Computed values

Within r2SCAN, a Zn atom (neighbours O at 1.94, 1.95 and 2.04 Å; nearest metal Zn at 2.76 Å; 1.85 Å from the defect) with the most spin in its sphere at an O vacancy with one H 2.0 Å away (charge 0; as H on metal; the missing O was bonded to 4 Zn; the metals nearest to the vacant site are Zn at 1.9 Å, Zn at 1.9 Å, Zn at 2.3 Å, Zn at 2.4 Å and Zn at 3.4 Å) in amorphous oxide of In and Zn in the atomic ratio 1:5 (remark: a learned potential made the glass; it may ionize in a larger cell; this form is never the stable one in HSE06) is found to have a net s spin on the atom (in its PAW sphere) of 0.052 electrons, a net p spin on the atom (in its PAW sphere) of 0.049 electrons and a net d spin on the atom (in its PAW sphere) of 0.002 electrons.
A Ga atom (neighbours O at 1.87, 1.89 and 1.94 Å; nearest metal Ga at 3.00 Å; 1.69 Å from the defect) with the most spin in its sphere at an O vacancy with one H 2.1 Å away (charge 0; as H on metal; the missing O was bonded to 3 Ga; the metals nearest to the vacant site are Ga at 1.7 Å, Ga at 2.2 Å, Ga at 2.4 Å, Ga at 3.2 Å and Ga at 3.4 Å) in amorphous oxide of In and Ga in the atomic ratio 1:5 was studied in HSE06 on r2SCAN geometries (remark: a learned potential made the glass; this form is never the stable one in HSE06), where its net s spin on the atom (in its PAW sphere) equals 0.202 electrons, its net p spin on the atom (in its PAW sphere) equals 0.129 electrons and its net d spin on the atom (in its PAW sphere) equals 0.004 electrons.
Within HSE06 on r2SCAN geometries, an H atom (neighbours In at 1.80 Å (which has 4 O), Zn at 1.85 Å (3 O); nearest O at 2.80 and 2.81 Å) at an O vacancy holding one H (charge 0; as H on metal; the missing O was bonded to 2 In and 1 Zn; nearest metals Zn at 1.8 Å, In at 1.8 Å, In at 3.3 Å, Ga at 3.5 Å and In at 3.5 Å) in In-Ga-Zn oxide (amorphous, 4:2:3 metal atomic ratio) (remark: a learned potential made the glass; it may ionize in a larger cell; this form is never the stable one in HSE06) is found to have a net s spin on the atom (in its PAW sphere) of 0.004 electrons.
Within HSE06 on r2SCAN geometries, a Ga atom (neighbours O at 1.83, 1.89 and 1.89 Å; nearest metal Zn at 2.73 Å; 1.82 Å from the defect) with the most spin in its sphere at an O vacancy holding one H (charge 0; as H on metal; the missing O was bonded to 2 Ga and 1 Zn; nearest metals Ga at 1.8 Å, Ga at 1.8 Å, Zn at 1.9 Å, Zn at 3.3 Å and Zn at 3.4 Å) in amorphous oxide of Ga and Zn in the atomic ratio 1:5 (remark: a learned potential made the glass; it may ionize in a larger cell; this form is never the stable one in HSE06) is found to have a net s spin on the atom (in its PAW sphere) of 0.158 electrons, a net p spin on the atom (in its PAW sphere) of 0.133 electrons and a net d spin on the atom (in its PAW sphere) of 0.003 electrons.
Within HSE06 on r2SCAN geometries, an In atom (neighbours O at 2.06, 2.14, 2.16, 2.20 and 2.20 Å; H at 2.17 Å; nearest metal Ga at 2.97 Å; 2.17 Å from the defect) at an O vacancy holding one H (charge 0; as H on metal; the missing O was bonded to 3 In and 1 Zn; nearest metals Zn at 1.8 Å, In at 1.9 Å, In at 2.3 Å, In at 2.3 Å and Ga at 3.5 Å) in InGaZnO₄ in the amorphous phase (remark: a learned potential made the glass; it may ionize in a larger cell; this form is never the stable one in HSE06) is found to have a net s spin on the atom (in its PAW sphere) of 0.009 electrons, a net p spin on the atom (in its PAW sphere) of 0.005 electrons and a net d spin on the atom (in its PAW sphere) of 0.003 electrons.
An O atom (neighbours Ga at 1.82 Å (which has 4 O), Ga at 1.83 Å (3 O), In at 2.22 Å (6 O); 4.03 Å from the defect) at an O vacancy holding one H (charge 0; as H on metal; the missing O was bonded to 3 In; nearest metals In at 2.0 Å, In at 2.1 Å, Ga at 2.4 Å, In at 2.6 Å and Ga at 3.1 Å) in In-Ga-Zn oxide (amorphous, 2:3:1 metal atomic ratio) was studied in r2SCAN (remark: a learned potential made the glass; it may ionize in a larger cell; this form is never the stable one in HSE06), where its net s spin on the atom (in its PAW sphere) equals 0.005 electrons and its net p spin on the atom (in its PAW sphere) equals 0.060 electrons.
Within HSE06 on r2SCAN geometries, a Ga atom (neighbours O at 1.88, 1.95 and 1.98 Å; nearest metal Ga at 3.16 Å; 1.7 Å from the defect) with the most spin in its sphere at an O vacancy holding one H (charge 0; as H on metal; the missing O was bonded to 3 Ga; nearest metals Ga at 1.7 Å, Ga at 2.5 Å, Ga at 2.7 Å, Ga at 3.2 Å and Ga at 3.7 Å) in Ga₂O₃ in the amorphous phase (remark: a learned potential made the glass; this form is never the stable one in HSE06) is found to have a net s spin on the atom (in its PAW sphere) of 0.252 electrons, a net p spin on the atom (in its PAW sphere) of 0.124 electrons and a net d spin on the atom (in its PAW sphere) of 0.004 electrons.
An O atom (neighbours Ga at 1.88 Å (which has 4 O), Zn at 2.01 Å (3 O), Zn at 2.06 Å (4 O), Zn at 2.10 Å (4 O); 2.31 Å from the defect) at an O vacancy holding one H (charge 0; as H on metal; the missing O was bonded to 2 Ga and 1 Zn; nearest metals Zn at 1.6 Å, Ga at 2.0 Å, Ga at 2.6 Å, Ga at 3.2 Å and Zn at 3.2 Å) in amorphous Ga-Zn oxide (Ga:Zn = 1:2) was studied in HSE06 on r2SCAN geometries (remark: a learned potential made the glass; it may ionize in a larger cell; this form is never the stable one in HSE06), where its net s spin on the atom (in its PAW sphere) equals 0.008 electrons and its net p spin on the atom (in its PAW sphere) equals 0.066 electrons.
A Ga atom (neighbours O at 1.83, 1.84, 1.91, 1.92 and 2.32 Å; nearest metal Zn at 3.08 Å; 4.8 Å from the defect) at an O vacancy holding one H (charge 0; as H on metal; the missing O was bonded to 2 Ga and 2 Zn; nearest metals Zn at 1.9 Å, Ga at 2.0 Å, Zn at 2.4 Å, Ga at 2.4 Å and Zn at 3.4 Å) in amorphous Ga-Zn oxide (Ga:Zn = 2:1) was studied in LAK on r2SCAN geometries (remark: a learned potential made the glass; it may ionize in a larger cell; this form is never the stable one in HSE06), where its net s spin on the atom (in its PAW sphere) equals 0.006 electrons, its net p spin on the atom (in its PAW sphere) equals 0.005 electrons and its net d spin on the atom (in its PAW sphere) equals 0.001 electrons.
A Zn atom (neighbours O at 1.87, 1.94 and 2.00 Å; nearest metal In at 2.96 Å; 2.36 Å from the defect) at an O vacancy with one H 2.7 Å away (charge 0; as H on metal; the missing O was bonded to 3 In; the metals nearest to the vacant site are In at 1.7 Å, Zn at 2.4 Å, In at 2.5 Å, Zn at 2.5 Å and Zn at 3.2 Å) in amorphous oxide of In and Zn in the atomic ratio 2:1 was studied in r2SCAN (remark: a learned potential made the glass; the structure isn't a minimum in HSE06; it may ionize in a larger cell; this form is never the stable one in HSE06), where its net s spin on the atom (in its PAW sphere) equals -0.003 electrons, its net p spin on the atom (in its PAW sphere) equals 0.009 electrons and its net d spin on the atom (in its PAW sphere) equals 0.018 electrons.
Within r2SCAN, an In atom (neighbours O at 2.11, 2.18, 2.21, 2.22, 2.28 and 2.39 Å; nearest metal Zn at 3.06 Å; 5.0 Å from the defect) at an O vacancy (charge +1; the missing O was bonded to 2 In, 1 Ga and 1 Zn; nearest metals Ga at 2.2 Å, Zn at 2.2 Å, In at 2.4 Å, In at 2.7 Å and In at 3.2 Å) in In-Ga-Zn oxide (amorphous, 2:1:1 metal atomic ratio) (remark: a learned potential made the glass; this form is never the stable one in HSE06) is found to have a net s spin on the atom (in its PAW sphere) of 0.002 electrons, a net p spin on the atom (in its PAW sphere) of 0.001 electrons and a net d spin on the atom (in its PAW sphere) of 0.001 electrons.
An O atom (neighbours Ga at 1.84 Å (which has 3 O), Ga at 1.85 Å (4 O), In at 2.21 Å (6 O); 2.74 Å from the defect) at an O vacancy (charge +1; the missing O was bonded to 1 In and 2 Ga; nearest metals Ga at 1.6 Å, In at 1.8 Å, Ga at 2.6 Å, Ga at 3.3 Å and In at 3.4 Å) in amorphous In-Ga oxide (In:Ga = 1:2) was studied in r2SCAN (remark: a learned potential made the glass; this form is never the stable one in HSE06), where its net s spin on the atom (in its PAW sphere) equals 0.004 electrons and its net p spin on the atom (in its PAW sphere) equals 0.057 electrons.